{"formula": "Ti₃IrSi₄", "sg": "Pm", "case": "+0.5% biaxial strain in the (001) plane", "xc": "MACE-MPA-0 (machine-learned potential)", "strain-induced change in total energy [meV per atom]": 0.427, "mean in-plane stress σ_∥ (positive = tensile) [GPa]": 0.949}
{"formula": "Y₂ScAlO₆", "sg": "P6̄m2", "case": "-0.5% biaxial strain in the (0001) plane", "xc": "PBE", "strain-induced change in total energy [meV per atom]": 0.558, "mean in-plane stress σ_∥ (positive = tensile) [GPa]": -1.267}
{"formula": "CoPd", "sg": "R3̄m", "case": "-1.5% uniaxial strain along [0001], other dimensions held", "xc": "MEAM (force field)", "strain-induced change in total energy [meV per atom]": 5.311, "longitudinal stress in uniaxial tension (+) or compression (−) [GPa]": -8.822}
{"formula": "SnGeSiN4", "sg": "Pm", "case": "+1.5% biaxial strain in the (100) plane", "xc": "PBE", "strain-induced change in total energy [meV per atom]": 4.815, "mean in-plane stress σ_∥ (positive = tensile) [GPa]": 3.971}
{"formula": "cubic Laves phase Au₂Pb", "case": "+2.4% biaxial strain in the (110) plane", "xc": "LDA", "remark": "doubtful", "strain-induced change in total energy [meV per atom]": 11.24}
{"formula": "NbMoN₂", "sg": "P3̄m1", "case": "+1% biaxial strain in the (0001) plane", "xc": "PET-MAD-S 1.6 (machine-learned potential)", "strain-induced change in total energy [meV per atom]": 3.283, "mean in-plane stress σ_∥ (positive = tensile) [GPa]": 5.000}
{"formula": "InAlPAs", "sg": "P3m1", "case": "+1% biaxial strain in the (0001) plane", "xc": "SevenNet-0+D3(BJ) (machine-learned potential)", "strain-induced change in total energy [meV per atom]": 1.828, "mean in-plane stress σ_∥ (positive = tensile) [GPa]": 1.205}
{"formula": "cubic antiperovskite Li₃OCl", "case": "+2.25% biaxial strain in the (111) plane, other dimensions held", "xc": "PBE", "strain-induced change in total energy [meV per atom]": 5.025, "mean in-plane stress σ_∥ (positive = tensile) [GPa]": 2.836}
{"formula": "Sr₂TiSnO₆", "sg": "P4/mmm", "case": "+1% uniaxial strain along [100], other dimensions held", "xc": "MACE-MPA-0 (machine-learned potential)", "strain-induced change in total energy [meV per atom]": 1.119, "longitudinal stress in uniaxial tension (+) or compression (−) [GPa]": 2.707}
{"formula": "bcc Ta", "case": "+2% biaxial strain in the (001) plane, other dimensions held", "xc": "CHGNet 0.3.0 (machine-learned potential)", "strain-induced change in total energy [meV per atom]": 17.67, "mean in-plane stress σ_∥ (positive = tensile) [GPa]": 7.582}
{"formula": "Li₂TiMoO₆", "sg": "R3", "case": "-3% biaxial strain in the (11-20) plane", "xc": "PET-OMAD-S+D3(BJ) (machine-learned potential)", "strain-induced change in total energy [meV per atom]": 14.83, "mean in-plane stress σ_∥ (positive = tensile) [GPa]": -8.489}
{"formula": "Li₃LaBi₂", "sg": "P3̄m1", "case": "+2% biaxial strain in the (0001) plane, other dimensions held", "xc": "PBEsol", "strain-induced change in total energy [meV per atom]": 5.121, "mean in-plane stress σ_∥ (positive = tensile) [GPa]": 1.847}
{"formula": "Li2NiMn3O8", "sg": "R-3m", "case": "-0.5% biaxial strain in the (0001) plane", "xc": "r2SCAN", "remark": "not the ground state; doubtful: it includes the strain energy of another functional's geometry", "strain-induced change in total energy [meV per atom]": -1.445}
{"formula": "FeCoB", "sg": "Ima2", "case": "-1% biaxial strain in the (001) plane", "xc": "PET-OMat-S (machine-learned potential)", "strain-induced change in total energy [meV per atom]": 2.438, "mean in-plane stress σ_∥ (positive = tensile) [GPa]": -4.422}
{"formula": "RbAgAu₆S₄", "sg": "Cm", "case": "+2% uniaxial strain along [010]", "xc": "PET-OMat-S (machine-learned potential)", "strain-induced change in total energy [meV per atom]": -1.384, "longitudinal stress in uniaxial tension (+) or compression (−) [GPa]": 2.951}
{"formula": "LiAgS₂", "sg": "Pnnm", "case": "+1.5% uniaxial strain along [001], other dimensions held", "xc": "PBEsol", "strain-induced change in total energy [meV per atom]": 1.022, "longitudinal stress in uniaxial tension (+) or compression (−) [GPa]": 1.433}